compound	symmetry	case	functional	remark	result
trigonal rubidium lanthanum tin bromide (RbLaSnBr6)	P312, No. 149	-	PBEsol	-	volume 40.7 Å³ per atom
rhombohedral GeSb2Se2Te2	R-3m, No. 166	-	r2SCAN	-	lowest optical phonon at the zone centre (negative if imaginary) -55.52 cm⁻¹
NbTa2C2	R-3m	-	PBEsol	-	lowest optical phonon at the zone centre (negative if imaginary) 106.1 cm⁻¹; resistivity from phonons at 300 K (in the basal plane) 18.37 μΩ cm; resistivity from phonons at 300 K (along c) 10.15 μΩ cm; electron-phonon coupling constant λ 0.379; electrons' mean free path at 300 K 9.245 nm
hexagonal cobalt silicide (Co2Si)	P-62m, No. 189	-	PBEsol	-	magnetic moment 0.54 μB per atom
HfScRh2Cu2Si4	C222	-	LDA	-	density of states within about 0.4 eV of the Fermi level 0.538 states/eV per atom
tetragonal intermetallic Y6Co4NiPd	I4/mmm, No. 139	+2.4% axial strain in the [100] direction	r2SCAN	-	magnetic moment 0.19 μB per atom
rhombohedral NaFe2IO6	R3, No. 146	-	LDA+U	-	largest spin moment on one atom 4.093 μB
Hf3Mn2In	Cmmm	on the lattice of Hf3Ti2In	r2SCAN+rVV10	-	magnetic moment 0.91 μB per atom
tetragonal NbTiPd2Cu2Al2	P-4m2, No. 115	-	PBEsol	-	lowest optical phonon at the zone centre (negative if imaginary) 55.64 cm⁻¹; resistivity from phonons at 300 K (in the basal plane) 41.27 μΩ cm; resistivity from phonons at 300 K (along c) 67.52 μΩ cm; electron-phonon coupling constant λ 0.445; electrons' mean free path at 300 K 4.271 nm
TiW	Cmmm	-	LDA	-	volume 15.2 Å³ per atom
triclinic CuC2NH2Br	P-1, No. 2	+2.4% biaxial strain parallel to (010), zero out-of-plane strain	rVV10	without LO-TO splitting	highest zone-center phonon 3105 cm⁻¹
rhombohedral SrAlGaB2O7	R3, No. 146	-3% equibiaxial strain in (0001)	r2SCAN0	-	volume 13.6 Å³ per atom
orthorhombic intermetallic TaPd2Al	Cmmm, No. 65	-	OFR2	-	density of states within about 0.4 eV of the Fermi level 0.595 states/eV per atom
tetragonal cobalt aluminum germanide (CoAlGe)	P4/nmm, No. 129	-	LDA	-	density of states within about 0.4 eV of the Fermi level 0.585 states/eV per atom; largest spin moment on one atom 0.000 μB
rhombohedral lanthanum indium iron oxide (La2InFeO6)	R-3, No. 148	in the unit cell of La2GaFeO6	r2SCAN	-	largest spin moment on one atom 4.002 μB
monoclinic InSbV2O8	P2, No. 3	-	r2SCAN	-	electron effective mass 1.78 electron masses